Simulation summary

formula & space group & case & method & cell volume per atom [A^3/atom] \\
\hline
Zr3Co2Cu3 & P-62m & -2.25% uniaxial strain along [0001] & PET-MAD-S 1.6 (machine-learned potential) & 15.4 \\
Ge6Si3C & I-4m2 & - & GFN1-xTB (tight binding) & 21.1 \\
Sn3SbO4F3 & R3 & - & DFT-r2SCAN & 17.7 \\
intermetallic Cu3Ag3In2 & R-3m & - & DFT-r2SCAN & 16.2 \\